* AlGaSb₂ (P4̄m2): DFT (PBE) (remark: doubtful) conduction-band effective mass 0.03 m_e
* Hg₃SeTe₂ (P3̄m1): revPBE+SOC (remark: doubtful) DOS within ~0.2 eV of E_F 0.499 states/eV per atom